Simulation summary

Q: What does r2SCAN give for a (100)-oriented orthorhombic potassium cyanide surface (Pmmn)?
A: The surface energy per unit area is 0.19 J m-2.